* K2MgNiF6 (space group P4/mmm, no. 123): r2SCAN+rVV10 magnetic moment 0.2 Bohr magnetons per atom